DFT results

| formula | case | functional | remark | result |
|---|---|---|---|---|
| β-Ga₂O₃ (010) surface without adsorbates | surface Ga atom (bonded to 3 O, and to C of the adsorbate; 0.1 Å above the adsorbate-free surface's top heavy atom) beside reacted GaEt3 (split into C4H10Ga (on O) and C2H5 (on Ga)), coverage 0.73 per nm² | r2SCAN on r2SCAN+rVV10 geometries | the surface is metastable, as it has a lower form; other products may be lower | ground-state q_Bader(Ga) 1.67 e; Bader charge on Ga in the core-hole state, including the charge of the hole 2.02 e |
| pristine GaN(101̄0) | surface Ga atom (bonded to 3 N, and to C of the adsorbate; level with the adsorbate-free surface's top heavy atom; one of 2 alike) beside intact adsorbed MgCp2, coverage 1.01 per nm² | r2SCAN on r2SCAN+rVV10 geometries | partly dissociated, with a bond stretched by over 18% | ground-state q_Bader(Ga) 1.54 e; Bader charge on Ga in the core-hole state, including the charge of the hole 1.79 e; spread of initial-state Ga 2p3/2 binding-energy shifts over like sites (maximum minus minimum) 0.28 eV |